First-principles data

| Crystal | Space group | Functional | Shear modulus [GPa] | Young's modulus [GPa] |
|---|---|---|---|---|
| Cu3In2GaO6 | P6_3/mcm, hexagonal | r²SCAN+U | 46 | 124 |
| half-Heusler TiCoAs | F-43m | r²SCAN | 100 | 253 |
| DyInI3Br | P21/c | r²SCAN+rVV10 | 6.7 | 17.1 |
| ZnB2Se4 | I-4, tetragonal | r²SCAN+rVV10 | 46 | 114 |
| K2PdTe | Cmcm, orthorhombic | r²SCAN+rVV10 | 10 | 28 |
| KTlRe2O8 | I-4, tetragonal | r²SCAN | 11 | 28 |
| indium bismuthide | P-6m2, hexagonal | r²SCAN+rVV10 | 20 | 52 |
| CsNa3Ga4Sb16 | Pm, monoclinic | r²SCAN+rVV10 | 16 | 40 |
| PtTe | P6_3/mmc, hexagonal | GGA-PBEsol | 20 | 58 |
| La5Mo2O12 | C2, monoclinic | r²SCAN+U | 51 | 135 |
| TlCu3S2 | Pbcn | r²SCAN | 10 | 28 |
| LaCr3O6 | C2/m | r²SCAN+U | 72 | 185 |
| Rb2Li2Mg3H3F7 | I4mm | r²SCAN+rVV10 | 46 | 110 |
| TiGaAl2 | I4/mmm | r²SCAN | 93 | 219 |
| CuCdBeAlTe4 | I-4, tetragonal | r²SCAN+rVV10 | 25 | 66 |
| AlNbO3 | P-6m2, hexagonal | r²SCAN+rVV10 | 139 | 353 |